When WMoO₆ (tungsten molybdenum oxide) (Amm2) (+1% biaxial strain in the (001) plane) is calculated with revPBE, the volume is 15 Å^3/atom. We ran PET-OMat-S (machine-learned potential) on HfNiGe (hafnium nickel germanide) (F4̄3m) (on the lattice of HfNiSn) and found that its Voigt–Reuss–Hill shear modulus is 61.34 GPa, its E_VRH is 146.5 GPa, its elastic modulus C11 is 155.8 GPa, its elastic modulus C12 is 41.83 GPa, its elastic modulus C44 is 64.45 GPa and its ν_H is 0.194. When 24R-SiC (+2% biaxial strain in the (0001) plane) is calculated with PBEsol, the unit-cell edge length a is 3.143 Å, the length of lattice vector c is 60.20 Å, the D_calc is 3.103 g/cc, the mean NN distance is 1.894 Å, the minimum first-shell distance around Si is 1.892 Å and the longest Si–neighbour distance in the first coordination sphere is 1.917 Å. Experiment gives unstrained SiC (27R, R3m) a = 3.08, c = 68 Å. Experiment gives unstrained SiC (6H, P63mc) a density of 3.21 g/cm³. We ran mBJ on ScAlN₂ (scandium aluminum nitride) (R3m) (remark: doubtful: the k-points may have missed a band edge, or a crossing of bands) and found that its theoretical direct band gap is 4.271 eV.